Calculations on the (11-20) ordered InP0.5Sb0.5 surface (P3m1, no. 156) (4.4 Å film) with r²SCAN+rVV10 yield an electron affinity of 3.64 eV.
Calculations on the (11-20) face of MgCu3 intermetallic (R-3m, no. 166) (4.1 Å film) with DFT (PBEsol) yield a surface energy of 1.24 J/m².
Calculations on SrBiSbO6 (P312, no. 149) with MACE-MPA-0 (machine-learned potential) yield a formation energy of -1.81 eV per atom.
In the lab, WSi2 (I4/mmm) shows a work function of 4.62 eV. Calculations on the (0001) surface of hexagonal WSi2 (P6222) (11.0 Å film) with r2SCAN meta-GGA yield a work function of 4.22 eV.
With DFT (PBEsol), we obtain for ordered Al0.5Ga0.5P0.5As0.5 (Pmc2_1, no. 26) a formation energy of -0.42 eV per atom.
Calculations on Sn_{In} (site 3 of 3) in indium gallium phosphide In5Ga2P7 (Cm, no. 8) (1 in 10) with PET-OMat-S (machine-learned potential) yield a substitution energy of 0.66 eV.
Calculations on a sheet of Sb2Te3 (Pnma) (2 layers) with HSE06@PBE yield a calculated smallest direct gap of 0.974 eV.
Calculations on an isolated sheet of 2H-niobium disulfide (2 layers) with DFT-LDA yield a density of states within about 0.2 eV of the Fermi level of 0.905 states/eV per atom.
With HSE06@PBE, we obtain for Se_{S} (site 2 of 4) in ordered ZnS0.8Te0.2 (Cm, no. 8) (1 in 12) a calculated widest gap near the Fermi level of 1.071 eV and a calculated gap between filled and empty levels of 1.071 eV.
With r2SCAN meta-GGA, we obtain for the barium strontium bismuth antimonide BaSrBi3Sb3 (P-4m2, no. 115) (remark: doubtful: it includes the strain energy of another functional's geometry) an energy of mixing from BaSrBi6 and BaSrSb6 in the P4/mmm structure of -4.200 meV/atom.
Calculations on the (0001) face of lithium silver phosphide Li2AgP (P6_3/mmc, no. 194) (15.3 Å film) with LDA (VWN) yield a density of states within about 0.2 eV of the Fermi level of 0.074 states/eV per atom.
As measured, SrCl2 (Fm-3m) has a formation enthalpy of -828.4 kJ/mol (298 K). With r²SCAN+D3(BJ)-ATM, we obtain for strontium chloride (SrCl2) (Pnnm, no. 58) a formation energy of -2.86 eV per atom.
Calculations on an isolated sheet of ordered CuTe2Br0.5Cl0.5 with PBE+D3 yield a calculated band gap of 0.85 eV.
Calculations on the (11-20) AlBN2 surface (P3m1, no. 156) (8.6 Å film) with r2SCAN meta-GGA yield an electron affinity of 2.20 eV.
Calculations on ordered Cd0.2Zn0.8S0.6Te0.4 (R3m, no. 160) with PBE+D3(BJ) (remark: without LO-TO splitting) yield a highest zone-center phonon frequency of 343 cm⁻¹.
With r²SCAN+D3(BJ), we obtain for the cadmium indium aluminum sulfide CdInAlS4 (R3m, no. 160) (remark: doubtful: it includes the strain energy of another functional's geometry) a formation energy of -0.94 eV per atom.
When GaAs (F-43m) is measured, the electron affinity is 4.07 eV (single crystal, (110) face, photoelectric threshold minus gap). With DFT-LDA, we obtain for the (110) surface of SC16 GaAs (Pa-3) (9.7 Å film) an electron affinity of 4.55 eV.
With revTPSS, we obtain for neutral Mg_{Zn} (site 2 of 2) in magnesium cadmium zinc oxide Mg3CdZn2O6 (Cm, no. 8) (36-atom cell, from the pure elements) (remark: doubtful: it includes the strain energy of another functional's geometry) a formation energy of -2.58 eV.
Calculations on Ca2Mg4AsBi3 (P3m1) with DFT-LDA (remark: doubtful: it includes the strain energy of another functional's geometry) yield a formation energy of -0.68 eV per atom.
With DFT (PBE), we obtain for Na5C3N6 (Im-3m, no. 229) (remark: doubtful) a density of states within about 0.4 eV of the Fermi level of 0.363 states/eV per atom.
With PBE+D3(BJ), we obtain for a sheet of HfTe5 (Cmcm) (1 layer) (remark: doubtful) a cleavage energy of 0.36 J/m².
With DFT (PBE), we obtain for a (100)-oriented film of zirconium silicide Zr3Si2 (about 11 Å thick) a density of states within about 0.2 eV of the Fermi level of 1.002 states/eV per atom.
With DFT (PBE), we obtain for the (11-20) CSi3 surface (R3m, no. 160) (5.1 Å film) a mean distance to the nearest neighbour of 1.990 Å, a distance between the film's outermost nuclei of 4.556 Å and a shortest distance between two atoms of 1.817 Å.
With HSE06@PBE, we obtain for Se_{Te} (5-fold site) in LaOBiTe2 (Cmme, no. 67) (1 in 12) a calculated widest gap near the Fermi level of 0.939 eV and a calculated gap between filled and empty levels of 0.939 eV.
In the lab, CuO (C2/c) shows a work function of 5.34 eV (photoemission). With DFT-LDA, we obtain for the (101) face of cupric oxide (CuO) (P4_2/mmc, no. 131) (5.0 Å film) a work function of 5.86 eV.
Calculations on the (110) L21 NbRu2Al surface (4.3 Å film) with DFT (PBEsol) yield a surface energy of 2.66 J/m².
With BLYP, we obtain for Nowotny–Juza lithium zinc arsenide a bulk modulus of 46 GPa.
With DFT (PBEsol), we obtain for the (11-20) surface of AuInTe2 (R3m) (9.1 Å film) an electron affinity of 4.30 eV.
With PET-OMat-S (machine-learned potential), we obtain for the (100) surface of Ru3Co4 (C2/m) (4.1 Å film) a surface energy of 2.43 J/m².
When Sb2Se3 (Pnma) is measured, the electron affinity is 4.15 eV. With rVV10, we obtain for an isolated sheet of antimonselite (antimony selenide) (1 layer) an electron affinity of 4.65 eV.
With rev-vdW-DF2, we obtain for Bi_{Te} (site 1 of 4) in ordered W0.5Mo0.5Te2 (P-3m1, no. 164) (1 in 24) a lattice constant a of 3.533 Å, a mean distance from the doped site to its 3 nearest neighbours of 2.874 Å and a change in volume per atom of -0.178 %.
With PBE0@PBE, we obtain for the (0001) face of gallium aluminum oxide GaAlO3 (R-3, no. 148) (17.9 Å film) an electron affinity of 2.13 eV.